Within r²SCAN, Sr_Ca in CaTi2O4 (space group Cmcm, No. 63) (1 in 6) is found to have a DOS within ~0.4 eV of EF of 0.414 states/eV per atom. Within r²SCAN, LaY3Te4 (space group Cmmm, No. 65) is found to have a DOS within ~0.4 eV of EF of 0.616 states/eV per atom. Within PBEsol, Ir substituting for Rh in Mg2RhAl3 (space group R-3m) (12.5% Ir) is found to have a DOS within ~0.4 eV of EF of 0.358 states/eV per atom. Nb_Ta (next to 2 Mo, 2 Ta and 4 W) in Ta3W3Mo2 (space group Amm2, No. 38) (1 in 12) was studied in PBEsol, where its DOS within ~0.4 eV of EF equals 0.554 states/eV per atom.